Computed values

- isolated neutral Ti–Ti atom pair, different orbitals for different spins, lowest state found: scalar-relativistic r²SCAN (remark: spin-contaminated, so the true ground state's may differ) net number of unpaired spins (1 Å apart) 0.00, net number of unpaired spins (1.1 Å apart) 0.00, net number of unpaired spins (1.2 Å apart) 0.00, net number of unpaired spins (1.3 Å apart) 0.00, net number of unpaired spins (1.4 Å apart) 0.00, net number of unpaired spins (1.5 Å apart) 0.00
- single gas-phase pair of neutral Pt and Pb atoms, different orbitals for different spins, lowest state found: scalar-relativistic MP2 (remark: unlike r2SCAN's) net number of unpaired spins (1.5 Å apart) 0.00
- single gas-phase pair of neutral Mg and Ca atoms, different orbitals for different spins, lowest state found: scalar-relativistic CCSD(T) (remark: unlike r2SCAN's) net number of unpaired spins (0.125 Å apart) 0.00, net number of unpaired spins (0.15 Å apart) 0.00, net number of unpaired spins (0.2 Å apart) 2, net number of unpaired spins (0.8 Å apart) 2, net number of unpaired spins (0.9 Å apart) 2, net number of unpaired spins (1 Å apart) 2
- single gas-phase pair of neutral Sc and Ga atoms, different orbitals for different spins, lowest state found: scalar-relativistic Hartree-Fock (remark: unlike r2SCAN's) net number of unpaired spins (0.3 Å apart) 4, net number of unpaired spins (0.45 Å apart) 0.00, net number of unpaired spins (1.1 Å apart) 4, net number of unpaired spins (1.2 Å apart) 4, net number of unpaired spins (1.5 Å apart) 2, net number of unpaired spins (1.6 Å apart) 2
- single gas-phase pair of neutral Sc and Ag atoms, different orbitals for different spins, lowest state found: scalar-relativistic r²SCAN net number of unpaired spins (1.3 Å apart) 2, net number of unpaired spins (1.4 Å apart) 2, net number of unpaired spins (1.5 Å apart) 2, net number of unpaired spins (1.6 Å apart) 2, net number of unpaired spins (1.8 Å apart) 2, net number of unpaired spins (2 Å apart) 2
- single gas-phase pair of neutral B and Pt atoms, different orbitals for different spins, lowest state found: scalar-relativistic r²SCAN net number of unpaired spins (0.2 Å apart) 3, net number of unpaired spins (0.25 Å apart) 3, net number of unpaired spins (0.3 Å apart) 1, net number of unpaired spins (0.35 Å apart) 1, net number of unpaired spins (0.4 Å apart) 1, net number of unpaired spins (0.45 Å apart) 1
- an isolated pair of neutral S and Sr atoms, lowest electronic state found, spin-unrestricted: scalar-relativistic PBE0 (remark: unlike r2SCAN's) net number of unpaired spins (1.2 Å apart) 0.00
- an isolated pair of neutral Co and Se atoms, lowest electronic state found, spin-unrestricted: scalar-relativistic PBE0 (remark: unlike r2SCAN's) net number of unpaired spins (0.4 Å apart) 1, net number of unpaired spins (1.3 Å apart) 3